DFT results

According to MACE-MPA-0 (machine-learned potential), Co2MnAl4 (I4mm) (remark: not the ground state; doubtful: it relaxed to a cell whose proportions differ from the given one's by over 8%) has a Voigt–Reuss–Hill shear modulus of 40.27 GPa, a Young's modulus (Voigt–Reuss–Hill average) of 105.8 GPa, a polycrystalline Poisson's ratio ν (Hill average) of 0.314, a speed of sound (longitudinal, polycrystalline) of 5.434 km s⁻¹, a polycrystalline transverse sound velocity of 2.831 km s⁻¹ and a Debye temperature derived from elastic moduli of 398.5 K.

At the MACE-MPA-0 (machine-learned potential) level, Zr₂Hf₂C₃O (R3̄m, rhombohedral) shows a Voigt–Reuss–Hill shear modulus of 145.3 GPa, a Young's modulus (Voigt–Reuss–Hill average) of 367.3 GPa, a second-order elastic constant C11 of 479.6 GPa, a second-order elastic constant C12 of 164.3 GPa, a second-order elastic constant C13 of 157.1 GPa and a second-order elastic constant C33 of 417.4 GPa.